DFT results

TaIrCo2 [P4/mmm] | MS2 | E_form: -0.4 eV atom⁻¹
Bi2S3, free-standing 2D crystal | DFT (PBEsol) | ⟨dNN⟩: 2.765 Å | thickness t measured between outermost atomic centres: 6.597 Å | cell length a: 3.985 Å | average S-site bond length (first coordination sphere): 2.836 Å
Mn3NiTe4 [C2/m] | DFT (r2SCAN) | magnetic moment: 0.4 Bohr magnetons per atom
Lu4AsPSe3 [P-6m2] | PET-MAD-S 1.6 (machine-learned potential) | E_form: -1.5 eV atom⁻¹
InSe, free-standing 2D crystal, under an in-plane biaxial strain of -1.5% | TPSS | effective mass of electrons: 0.20 mₑ
La4N3F3 [P2/m] | DFT (LDA) | effective mass of electrons: 0.57 mₑ
Al3YO6 [C2/m], (001) biaxial strain, ε = -1.2% | DFT (r2SCAN) | cell length a: 10.55 Å | b-axis length: 3.216 Å | lattice constant c: 6.894 Å | volumetric mass density: 3.951 g/cm3 | ⟨dNN⟩: 1.821 Å | minimum first-shell distance around Y: 2.214 Å
Hf2SnSiO8 [Immm] | DFT (PBEsol) | effective mass of electrons: 0.39 mₑ
GaLiBr4 [Cmmm] | GW (G0W0@PBE) | calculated direct band gap: 2.758 eV
Ge3STe2 [I4/mmm] | PET-OMAD-S (machine-learned potential) | E_form: -0.1 eV atom⁻¹
BaSr2Ti3O9 [P-3m1], -0.5% biaxial strain in the (0001) plane | rigid-ion Morse (force field) | volume: 12 Å^3/atom
Nb2TaN3 [P-6m2], (0001) biaxial strain, ε = +2.25% | DFT (PBEsol) | (0001) out-of-plane strain: -0.768 %
Ta2TiVC4 [P2/m], +3% biaxial strain in the (001) plane, other dimensions held | DFT (PBEsol) | DOS within ~0.2 eV of EF: 0.431 states/eV per atom | strain energy per atom: 39.64 meV atom⁻¹ | mean in-plane stress (negative in compression): 19.81 GPa
NbScSr2O6 [P4/mmm] | DFT (r2SCAN) (remark: doubtful) | orientationally averaged effective hole mass (harmonic average): 1.466 mₑ
In2GaBP4 [Pm], +4.5% shear, axes [010] and [001] | DFT (PBE) | ⟨dNN⟩: 2.223 Å | minimum first-shell distance around Ga: 2.352 Å | distance from Ga to its farthest first-shell neighbor: 2.558 Å
MnIrSb [F-43m], fixed NiMnSb cell | DFT (PBEsol) | ⟨dNN⟩: 2.520 Å | mean distance d_avg of the 8 nearest atoms from the Ir site: 2.520 Å